DFT results

trigonal RuCd$_2$C$_6$N$_6$ in P-31m, #162, $\mathrm{Se_{N}}$ center, 1 in 18 by DD-RSH-CAM → calculated E$_{LUMO}$ − E$_{HOMO}$ 2.984 eV, net spin magnetization integrated over the cell 1 μ_B, largest on-site spin moment 0.477 μ_B